{"compound": "ZnGaPS", "space_group": "No. 25", "method": "HSE06 hybrid DFT", "net moment [μB/atom]": 0.00}
{"compound": "NiSi3P4", "space_group": "I-42m", "method": "HSE06 hybrid DFT", "strongest infrared line in HSE06 [cm⁻¹]": 517, "strength of the strongest infrared line in HSE06 [km/mol per formula unit]": 939, "strength per volume of all the infrared lines in HSE06 [km/mol per Å³]": 17.68, "share of the strongest infrared line in the strength of all, in HSE06 [%]": 39, "highest vibration at Γ, without the longitudinal shift, in HSE06 [cm⁻¹]": 524}
{"compound": "Sc₂WC₂", "space_group": "No. 15", "system": "(11-1) facet", "method": "r2SCAN meta-GGA", "work function [eV]": 3.65}
{"compound": "Mg2TeSe", "space_group": "R3m", "system": "temperature: 300, mass of: Mg, mass: 112.4", "method": "Boltzmann equation in r2SCAN+rVV10, with Mg's mass set to 112.4", "mean lattice thermal conductivity at 300 K by the Boltzmann equation in r2SCAN, with one element's mass changed [W/(m K)]": 7.22, "lattice thermal conductivity in its best direction at 300 K by the Boltzmann equation in r2SCAN, with one element's mass changed [W/(m K)]": 7.49, "lattice thermal conductivity in its worst direction at 300 K by the Boltzmann equation in r2SCAN, with one element's mass changed [W/(m K)]": 6.67, "ratio of the best direction's lattice thermal conductivity to the worst's at 300 K by the Boltzmann equation in r2SCAN, with one element's mass changed": 1.12, "mean lattice thermal conductivity with one isotope of each element at 300 K by the Boltzmann equation in r2SCAN, with one element's mass changed [W/(m K)]": 7.53, "mean width of the phonons, as a share of their frequency, at 300 K by the Boltzmann equation in r2SCAN, with one element's mass changed [%]": 1.28}
{"compound": "Mg4TeSe2S", "space_group": "Pmn21", "method": "r2SCAN meta-GGA", "energy of formation [eV/atom]": -1.40}
{"compound": "Nb₆GaC₄", "space_group": "No. 63", "method": "r2SCAN meta-GGA", "ratio of the second-greatest to the greatest of the three principal plasma energies": 0.97, "share of sunlight that a flat surface absorbs [%]": 43, "transmittance of daylight through a film 10 nm thick [%]": 22, "plasmonic quality −ε1/ε2 at 633 nm": 0.00, "reflectance at 633 nm [%]": 52, "contrast of the reflectance between polarisations at 633 nm [points]": 2}
{"compound": "Mg₂ZnN₂", "space_group": "No. 139", "method": "r2SCAN, quasi-harmonic to first order", "mean linear thermal expansion at 300 K by r2SCAN [10⁻⁶/K]": 10.8, "mean linear thermal expansion from 300 to 1000 K by r2SCAN [10⁻⁶/K]": 12.7, "mean Grüneisen parameter at 300 K by r2SCAN": 1.36, "thermal pressure coefficient at 300 K by r2SCAN [MPa/K]": 3.68, "thermal expansion along a at 300 K by r2SCAN [10⁻⁶/K]": 14.1, "thermal expansion along b at 300 K by r2SCAN [10⁻⁶/K]": 14.1}
{"compound": "Y₃Ag", "space_group": "No. 62", "method": "rev-vdW-DF2", "energy of formation [eV/atom]": -0.16}
{"compound": "Sc₄AsS₂", "space_group": "No. 63", "method": "r2SCAN meta-GGA", "ratio of the second-greatest to the greatest of the three principal plasma energies": 0.97, "share of sunlight that a flat surface absorbs [%]": 50, "transmittance of daylight through a film 200 nm thick [%]": 0.00, "plasmonic quality −ε1/ε2 at 555 nm": 0.00, "reflectance at 555 nm [%]": 42, "contrast of the reflectance between polarisations at 555 nm [points]": 5}
{"compound": "Ti₈C₂N₃", "space_group": "No. 12", "system": "element: Ti", "method": "r2SCAN, harmonic", "root-mean-square displacement of Ti along one axis at 298 K by r2SCAN [Å]": 0.057}
{"compound": "YInN2", "space_group": "Pmma", "method": "r2SCAN meta-GGA", "energy of formation [eV/atom]": -0.92}
{"compound": "In4As3P", "space_group": "Pmm2", "method": "r2SCAN+rVV10", "density [g/cm³]": 5.41, "energy above competing phases [meV/atom]": 2, "cohesive energy [eV/atom]": 3.27}
{"compound": "Y₆Ir₂O", "space_group": "No. 12", "method": "r2SCAN meta-GGA", "bulk modulus [GPa]": 65}
{"compound": "Nb₃AlC₂", "space_group": "No. 194", "system": "(10-10) facet", "method": "r2SCAN meta-GGA", "surface energy [J/m2]": 2.15}
{"compound": "CaPdSi", "space_group": "No. 14", "method": "anisotropic Eliashberg theory in PBEsol", "superconducting temperature by anisotropic Eliashberg theory [K]": 0.7}
{"compound": "Tb₄CoAg", "space_group": "No. 216", "system": "(100) facet, without spin polarization", "method": "r2SCAN meta-GGA", "surface energy [J/m2]": 1.14}
{"compound": "LiBC", "space_group": "No. 194", "method": "r2SCAN meta-GGA", "calculated least direct gap [eV]": 1.61}
{"compound": "LaSbO4", "space_group": "P21/c", "system": "no spin", "method": "r2SCAN meta-GGA", "volume [Å³/atom]": 19.3}
{"compound": "PbPt2Te3", "space_group": "P-3m1", "method": "rev-vdW-DF2", "energy of formation [eV/atom]": -0.37}
{"compound": "La₄AuTe₃", "space_group": "No. 65", "method": "r2SCAN meta-GGA", "remark": "the magnetic order is undecided", "net moment [μB/atom]": 0.09}
{"compound": "Ba3Ta2O8", "space_group": "I41/a", "method": "r2SCAN meta-GGA", "calculated band gap [eV]": 4.47}
{"compound": "GaTa₄Se₈", "space_group": "No. 216", "method": "r2SCAN meta-GGA", "energy of formation [eV/atom]": -0.88}
{"compound": "malayaite (CaSnSiO₅)", "method": "r2SCANh", "calculated least direct gap [eV]": 5.33, "calculated band gap with spin-orbit coupling [eV]": 5.24, "density [g/cm³]": 4.55, "energy above competing phases [meV/atom]": -4, "measured": "density = 4.3 g/cm³ (malayaite)"}
{"compound": "CaLa₂O₄", "space_group": "No. 64", "method": "HSE06 hybrid DFT", "net moment [μB/atom]": 0.00}
{"compound": "BiTeS₃", "space_group": "No. 11", "system": "(11-1) facet", "method": "r2SCAN+rVV10", "surface energy [J/m2]": 0.03}
{"compound": "CsFeF₃", "space_group": "No. 15", "method": "r2SCAN+U", "density [g/cm³]": 5.00, "energy above competing phases [meV/atom]": -18}
{"compound": "Na2Lu2B2TeO10", "space_group": "P21/c", "system": "(100) surface", "method": "r2SCAN meta-GGA", "surface energy [J/m2]": 0.93}
{"compound": "Pr₂C₂H", "space_group": "No. 11", "method": "r2SCAN meta-GGA", "remark": "4f moments left out", "net moment [μB/atom]": 0.00}
{"compound": "eulytine-type Bi₄Ge₃O₁₂", "method": "r2SCANh", "calculated band gap [eV]": 4.97, "measured": "band gap = 4.1 eV (eulytite, 298 K, approximate)"}
{"compound": "ordered Mg₀.₇₅Zn₀.₂₅Se", "space_group": "No. 121", "method": "r2SCAN meta-GGA", "net moment [μB/atom]": 0.00}
{"compound": "GdV₂O₄", "space_group": "No. 70", "method": "r2SCAN+U", "volume [Å³/atom]": 11.5}
{"compound": "Cd2SiS4", "space_group": "I-4", "method": "r2SCAN+rVV10", "net moment [μB/atom]": 0.00}